Simulation summary

r²SCAN predicts that the (110) surface of Mg14Ag13 in Pm-3m has a work function of 4.07 eV.
r²SCAN gives the (112) Mg2PtY surface in #63 a work function of 3.70 eV.
GGA-PBEsol gives the (20-23) surface of NiAs-type TiSb in P63/mmc a work function of 4.24 eV.
r2SCAN+rVV10 gives the (2-1-11) Ag2Pd7 surface in #162 a work function of 5.14 eV.
r²SCAN gives a (30-31) slab of dizirconium silicide (Zr2Si) in #189 a work function of 3.49 eV.
r²SCAN gives the (10-11) Ca2Rh3Zn surface in #166 a work function of 2.69 eV.
r²SCAN predicts that the (101) RhSiTi surface in #62 has a work function of 4.07 eV.
r²SCAN predicts that the (2-1-11) surface of MoAlGe in P3212 has a work function of 4.50 eV.